{"compound": "W2V2Si3Ge", "space_group": "Pm", "method": "HISS", "density of states within about 0.2 eV of the Fermi level [states/eV per atom]": 0.437}
{"compound": "PtCoGeSi", "space_group": "Pmn21", "method": "r²SCAN", "density of states within about 0.2 eV of the Fermi level [states/eV per atom]": 0.179}
{"compound": "Lu2Pt2Al", "space_group": "Immm", "method": "r²SCAN", "density of states within about 0.2 eV of the Fermi level [states/eV per atom]": 0.550}
{"compound": "Ti5VC3", "space_group": "P31m", "method": "HSE", "density of states within about 0.2 eV of the Fermi level [states/eV per atom]": 0.633}
{"compound": "Si2Se3", "space_group": "R-3m", "method": "r²SCAN+rVV10", "density of states within about 0.2 eV of the Fermi level [states/eV per atom]": 0.272}
{"compound": "Lu3C2", "space_group": "P-3m1", "method": "GGA-PBEsol", "density of states within about 0.2 eV of the Fermi level [states/eV per atom]": 0.556, "shear modulus (Hill average) [GPa]": 35.87, "Young's modulus (Hill average) [GPa]": 90.25, "elastic constant C11 [GPa]": 188.9, "elastic constant C12 [GPa]": 47.85, "elastic constant C13 [GPa]": 16.10}
{"compound": "In3Ga2Bi5", "space_group": "R3m", "method": "MVS", "density of states within about 0.2 eV of the Fermi level [states/eV per atom]": 0.031}
{"compound": "Sc2ZnAg", "space_group": "Fm-3m", "method": "WC", "density of states within about 0.2 eV of the Fermi level [states/eV per atom]": 0.915, "mean Fermi velocity [10⁵ m/s]": 3.644}
{"compound": "Hf2SSe2Te", "space_group": "P3m1", "method": "rev-vdW-DF2", "density of states within about 0.2 eV of the Fermi level [states/eV per atom]": 0.186}
{"compound": "V4CrFe", "space_group": "P4/mmm", "system": "(001) plane strained biaxially by +2%, remaining dimensions unchanged", "method": "HSE", "density of states within about 0.2 eV of the Fermi level [states/eV per atom]": 0.461, "energy relative to the unstrained cell [meV/atom]": 17.26, "mean in-plane stress, positive in tension [GPa]": 10.76}
{"compound": "YMo2Si2C", "space_group": "P4/mmm", "method": "HISS", "density of states within about 0.2 eV of the Fermi level [states/eV per atom]": 0.285}
{"compound": "HfTaN", "space_group": "Cmmm", "system": "lattice fixed to that of HfZrN", "method": "GGA-PBEsol", "density of states within about 0.2 eV of the Fermi level [states/eV per atom]": 0.537, "Drude plasma energy (mean over directions) [eV]": 4.486, "resistivity times mean free path, ρλ (mean over directions) [10⁻¹⁶ Ω m²]": 11.97}
{"compound": "HfTiZnIn", "space_group": "P4mm", "method": "GGA-PBEsol", "density of states within about 0.2 eV of the Fermi level [states/eV per atom]": 0.962, "mean Fermi velocity [10⁵ m/s]": 2.622}
{"compound": "Sc3AgAl3Ge2", "space_group": "P-62m", "method": "LAK", "density of states within about 0.2 eV of the Fermi level [states/eV per atom]": 0.494}
{"compound": "Ti2Rh4Ni2B", "space_group": "I4/mmm", "method": "HISS", "density of states within about 0.2 eV of the Fermi level [states/eV per atom]": 0.449}
{"compound": "LuAl2Si2", "space_group": "P-3m1", "system": "-0.8% (0001) biaxial strain", "method": "r²SCAN", "density of states within about 0.2 eV of the Fermi level [states/eV per atom]": 0.289, "energy relative to the unstrained cell [meV/atom]": 1.240, "mean in-plane stress, positive in tension [GPa]": -1.379}